With HISS, we obtain for Ga replacing Al near the interface between an Al2O3 overlayer and Al0.25Ga0.75N(0001) (4.8 Å into amorphous Al2O3 from interface 1 (Ga face, (0001), of Al0.25Ga0.75N), site bonded to 4 O) (remark: one site in one model; shallow levels aren't counted) a stable charge state q at E_F = E_V (Al0.25Ga0.75N) of 0.00 e and a lowest-energy charge state with the Fermi level at the Al0.25Ga0.75N CBM of -2 e.